We ran ωB97M-V//ωB97X-D3(BJ) on gaseous OCH3 (name: methoxy radical) and found that its adiabatic electron affinity (EA_a) is 1.46 eV.

We ran PBE0-D3(BJ)//ωB97X-D3(BJ) on gaseous Hf(NEtMe)3 (name: tris(ethylmethylamido)hafnium) (remark: not checked against measurements; more diffuse functions might bind the anion more) and found that its adiabatic electron affinity (EA_a) is 0.03 eV and its anion VDE is 0.13 eV.

We ran ωB97M-V//ωB97X-D3(BJ) on gaseous OAc (name: the neutral radical of the acetato ligand) and found that its adiabatic electron affinity (EA_a) is 3.23 eV.

We ran B2GP-PLYP-D3(BJ)//ωB97X-D3(BJ) on gaseous ZrF4(NMe3) (name: tetrafluoro(trimethylamine)zirconium) (remark: not checked against measurements; the ion is at best metastable; a dipole-bound anion wouldn't show in this basis) and found that its adiabatic electron affinity (EA_a) is -0.24 eV.

When gaseous TeOF2 (name: difluorooxotellurium) is calculated with r2SCAN-D4//ωB97X-D3(BJ) (remark: this method's mean absolute error is over its lab check's limit), the adiabatic electron affinity (EA_a) is 2.10 eV.

When gaseous AlMe2(vinyl) (name: dimethyl(vinyl)aluminium) is calculated with ωB97M-V//ωB97X-D3(BJ) (remark: not checked against measurements; the ion is at best metastable), the adiabatic electron affinity (EA_a) is -0.09 eV and the anion VDE is 0.60 eV.

We ran r2SCAN-D4//ωB97X-D3(BJ) on gaseous SiMe2 (name: dimethylsilicon) (remark: this method's mean absolute error is over its lab check's limit) and found that its adiabatic electron affinity (EA_a) is 0.66 eV.

When gaseous HCOF (name: formyl fluoride) is calculated with PBE0-D3(BJ)//ωB97X-D3(BJ) (remark: not checked against measurements; the ion is at best metastable), the adiabatic electron affinity (EA_a) is -0.52 eV and the anion VDE is 0.88 eV.